Crystal  System  Method  Remark  Chlorine-aluminum distance in the transition-state geometry, for the bond that forms [Å]  Silicon-fluorine distance in the transition-state geometry, for the bond that forms [Å]  Si-Cl separation at the saddle point (bond broken in the reaction) [Å]  F-Al separation at the saddle point (bond broken in the reaction) [Å]  Minimum possible magnitude of the TS imaginary frequency [1/cm]
amorphous-state AlF<sub>3</sub>  ligand transfer F* + SiHCl(CH3)2 → Cl* + SiHF(CH3)2, which hands Cl to a top Al atom (originally bonded to 5 F), 1.39 nm² cell  r2SCAN+rVV10  one site of one small amorphous model  2.28  1.98  2.43  1.78  145